ordered Ga0.5Al0.5N (space group P3m1) / HSE06, on the structure from r2SCAN, of the electrons alone, at long wavelengths / HSE06 refractive index 2.147 / HSE06 birefringence 0.033
ordered Ge0.3125Si0.6875 (space group P1) / HSE06, on the structure from r2SCAN, of the electrons alone, at long wavelengths / HSE06 refractive index 3.464 / HSE06 birefringence 0.004